Computed values

formula  system  functional  remark  breaking Rh-O bond distance at the TS [Å]  O–H distance in the transition state, forming bond [Å]  modulus of the imaginary harmonic frequency of the transition structure on a rigid slab [cm-1]  q_Bader(ads) at the TS [e]  ZPE(TS) − ZPE(reactant state) [eV]
reaction Rh(acac)3* + H* → Rh(acac)2* + Hacac* on Rh(111) precovered with 5.1 H per nm²  1.57 nm² cell, Hacac: acetylacetone (enol), acac: acetylacetonate  rev-vdW-DF2  the barrier may be too low, as DFT didn't follow the whole path; DFT didn't follow the whole path  2.28  0.98  128  -0.54  0.07